First-principles data

According to mBEEF, rhombohedral TaSe2H (space group R3m) has a harmonic mean of the directional hole effective masses of 0.992 mₑ.
According to r²SCAN, trigonal MoZnInF6 (space group P312) has a harmonic mean of the directional hole effective masses of 3.146 mₑ and a maximum local spin moment of 1.994 μB.
At the AM05 level, La5Lu3Si8O28 (space group P1) shows a harmonic mean of the directional hole effective masses of 5.212 mₑ.
At the r²SCAN level, monoclinic ordered Sr2Mg0.5Zn0.5Sb1.5As0.5 (space group Cm) shows a harmonic mean of the directional hole effective masses of 0.347 mₑ and a mixing energy relative to Sr4MgZnSb4 and Sr4MgZnAs4 in the Cm structure of -0.640 meV atom⁻¹.
At the HSE06 level, an isolated sheet of orthorhombic CoTeMoO6 (space group P21212) (2 layers) (remark: not the ground state) shows a harmonic mean of the directional hole effective masses of 4.654 mₑ and a maximum local spin moment of 2.705 μB.
At the rVV10 level, a sheet of NpO2F2 (space group R-3m) (2 layers) (remark: doubtful: the gap is so narrow that the bands may be inverted) shows a harmonic mean of the directional hole effective masses of 7.640 mₑ.
At the r²SCAN level, Sc2CuAgO4 (space group C2/m) shows a harmonic mean of the directional hole effective masses of 1.368 mₑ and a mixing energy relative to ScCuO2 and ScAgO2 in the P63/mmc structure of 14.33 meV atom⁻¹.
According to BLYP+D3, Mg2Hg2SeTe3 (space group Pm) has a harmonic mean of the directional hole effective masses of 0.342 mₑ.
At the HSE06 level, orthorhombic CdHg2Se3 (space group Cmc21) shows a harmonic mean of the directional hole effective masses of 0.138 mₑ.
At the PBEsol level, rhombohedral ordered Mg0.2Cd0.6Zn0.2Te (space group R3m) shows a harmonic mean of the directional hole effective masses of 0.194 mₑ, a GH of 14.49 GPa, a VRH Young's modulus of 38.95 GPa, an elastic modulus C11 of 64.39 GPa and an elastic modulus C12 of 31.26 GPa.
At the rev-vdW-DF2 level, monoclinic InGa5TeS5 (space group Cm) shows a harmonic mean of the directional hole effective masses of 0.351 mₑ.
At the optB86b-vdW level, an isolated sheet of monoclinic HfSn2S4Se2 (space group C2/m) (2 layers) shows a harmonic mean of the directional hole effective masses of 0.226 mₑ.
At the GLLB-SC level, monoclinic SnZrBr6 (space group C2/m) (remark: doubtful) shows a harmonic mean of the directional hole effective masses of 0.489 mₑ.
At the r²SCAN level, Mg6Cd2Zn4Te3S9 (space group Pm) shows a harmonic mean of the directional hole effective masses of 0.462 mₑ.
According to MS0, monoclinic WMo2Se3Te3 (space group Cm) has a harmonic mean of the directional hole effective masses of 1.254 mₑ.
At the LDA level, an isolated sheet of monoclinic ordered SnS1.6Se0.4 (space group C2/m) (2 layers) shows a harmonic mean of the directional hole effective masses of 0.423 mₑ.
According to HISS+SOC, cubic TiRhCuSn (space group F-43m) (remark: doubtful: the gap is so narrow that the bands may be inverted) has a harmonic mean of the directional hole effective masses of 0.530 mₑ.
At the GLLB-SC level, monoclinic ordered MgSi0.5Ge0.5PAs (space group C2) shows a harmonic mean of the directional hole effective masses of 0.346 mₑ.
At the mTASK level, monoclinic ordered MgGeSb0.5AsP0.5 (space group C2) shows a harmonic mean of the directional hole effective masses of 0.267 mₑ.
According to r²SCAN, RbCa2Cl5 (space group Immm) (remark: doubtful) has a harmonic mean of the directional hole effective masses of 2.515 mₑ.
At the HSE06 level, tetragonal ScAl3As4S16 (space group I-4) shows a harmonic mean of the directional hole effective masses of 1.745 mₑ.
At the mBJ level, cubic Ba2ZrMnO6 (space group Fm-3m) (remark: not the ground state; doubtful) shows a harmonic mean of the directional hole effective masses of 1.337 mₑ.
According to r²SCAN, monoclinic ordered In0.375Ga0.125Al0.5As (space group Pm) has a harmonic mean of the directional hole effective masses of 0.181 mₑ.
At the r²SCAN level, triclinic Cd8O2Se5S (space group P1) shows a harmonic mean of the directional hole effective masses of 0.281 mₑ and a mixing energy relative to Cd4OS3 and Cd4OSe3 in the Pmn21 structure of 0.584 meV atom⁻¹.